Q: What does EAM (force field) give for Cu₈Ag (0001) (R-3) (6.3 Å thick)?
A: The surface energy is 1.30 J m⁻².

Q: What does r²SCAN give for the (001) surface of SrHN (Pnma) (11.1 Å film)?
A: The surface energy is 0.44 J m⁻².

Task: estimate the SOGGA result for Ni₆HfSi₆ (10-11) (P6/mmm) (11.1 Å thick) (remark: doubtful: it includes the strain energy of another functional's geometry).
Answer: surface energy 2.12 J m⁻²

Q: What does HSE06 give for Pt₅Ta (100) (Cmmm) (9.8 Å thick) (remark: doubtful: it includes the strain energy of another functional's geometry)?
A: The surface energy is 2.39 J m⁻².

Q: What does r2SCAN+rVV10 give for ZnAu₂Ni (110) (P4mm) (6.0 Å thick)?
A: The surface energy is 1.54 J m⁻².

Task: estimate the PET-OMat-S (machine-learned potential) result for the (010) surface of Pd2AsTe (P21/c) (9.7 Å film).
Answer: surface energy 0.59 J m⁻²

Q: What does r²SCAN give for Ga₅PAs₃Sb (11-20) (R3m) (6.1 Å thick)?
A: The surface energy is 0.69 J m⁻².

Task: estimate the r2SCAN+SOC result for the (100) surface of Hf5TiN5 (C2/m) (9.4 Å film) (remark: doubtful: it includes the strain energy of another functional's geometry).
Answer: surface energy 2.98 J m⁻²

Q: What does HSE06 give for TiBaO₃ (001) (C2/c) (8.9 Å thick)?
A: The surface energy is 0.69 J m⁻².

Task: estimate the HSE06 result for Zn₂Ni₆C (111) (Fm-3m) (4.2 Å thick) (remark: doubtful: it includes the strain energy of another functional's geometry).
Answer: surface energy 2.00 J m⁻²

Q: What does PBEsol give for VNbSb₄ (010) (Cm) (5.4 Å thick)?
A: The surface energy is 1.29 J m⁻².

Q: What does mBEEF give for NiPdHf (110) (I4mm) (4.6 Å thick) (remark: doubtful: it includes the strain energy of another functional's geometry)?
A: The surface energy is 1.47 J m⁻².

Task: estimate the r2SCAN+D3(BJ) result for the (001) surface of Rh4Pd (Immm) (20.2 Å film).
Answer: surface energy 3.17 J m⁻²

Task: estimate the r2SCAN+SOC result for Pd₃K₂Te₄ (001) (Fmmm) (20.2 Å thick) (remark: doubtful: it includes the strain energy of another functional's geometry).
Answer: surface energy 0.08 J m⁻²

Q: What does AM05 give for the (010) surface of HfNb11 (Cmmm) (20.9 Å film) (remark: doubtful: it includes the strain energy of another functional's geometry)?
A: The surface energy is 2.42 J m⁻².

Task: estimate the PET-OMat-S (machine-learned potential) result for RhFe₂Cr (100) (I4/mmm) (3.6 Å thick).
Answer: surface energy 2.50 J m⁻²